First-principles data

When an orthorhombic CoHfAs(010) slab in #62 (9.4 Å thick) is calculated with PBEsol, the surface energy per unit area is 2.33 J/m^2.

When a rhombohedral InZn₂Ba₄(0001) slab in #166 (9.3 Å thick) is calculated with r2SCAN+SOC (remark: doubtful: it includes the strain energy of another functional's geometry), the surface energy per unit area is 0.28 J/m^2.

We ran r2SCAN+rVV10 on a trigonal NiCo₂Hf₃Si₃(112̄0) slab in #156 (3.9 Å thick) and found that its surface energy per unit area is 2.04 J/m^2.

When a tetragonal In₅AgSb(100) slab in #107 (6.6 Å thick) is calculated with HSE06 (remark: doubtful: it includes the strain energy of another functional's geometry), the surface energy per unit area is 0.33 J/m^2.

We ran HSE06 on a tetragonal In₈Ag(100) slab in #139 (9.8 Å thick) (remark: doubtful: it includes the strain energy of another functional's geometry) and found that its surface energy per unit area is 0.38 J/m^2.

When the (11-20) surface of CaLaPTe in R3m (19.5 Å film) is calculated with r2SCAN+SOC (remark: doubtful: it includes the strain energy of another functional's geometry), the surface energy per unit area is 0.94 J/m^2.

We ran SCAN+rVV10 on a hexagonal Ga₃Pd₂Y₃Ge(101̄0) slab in #189 (19.1 Å thick) (remark: doubtful: it includes the strain energy of another functional's geometry) and found that its surface energy per unit area is 1.62 J/m^2.

When the (110) surface of Sc2RhZn in P4/mmm (4.6 Å film) is calculated with PET-OMat-S (machine-learned potential), the surface energy per unit area is 1.19 J/m^2.